First-principles data

* AgCd2AlTe4 in No. 38: MACE-MPA-0 (machine-learned potential) shear modulus (Hill average) 11.59 GPa, Young's modulus (Hill average) 31.34 GPa, highest zone-centre vibration of the computed cell 287.3 cm⁻¹, energy relative to the Pmm2 order -13.99 meV/atom, Poisson's ratio (Hill average) 0.352, longitudinal speed of sound in a polycrystal 3.113 km/s
* CsAgF2 in No. 123: PBE shear modulus (Hill average) 10.62 GPa, Young's modulus (Hill average) 28.53 GPa, elastic constant C11 42.39 GPa, elastic constant C12 28.17 GPa, elastic constant C13 18.15 GPa
* Li4AgI5 in R-3m: PET-MAD-S 1.6 (machine-learned potential) shear modulus (Hill average) 14.60 GPa, Young's modulus (Hill average) 36.37 GPa, elastic constant C11 43.69 GPa, elastic constant C12 13.71 GPa, elastic constant C13 13.49 GPa, elastic constant C33 45.11 GPa
* Ti4InAlC2 in P-6m2: PET-OMAD-S (machine-learned potential) shear modulus (Hill average) 93.15 GPa, Young's modulus (Hill average) 225.5 GPa, elastic constant C11 269.0 GPa, elastic constant C12 72.91 GPa, elastic constant C13 61.81 GPa, elastic constant C33 240.2 GPa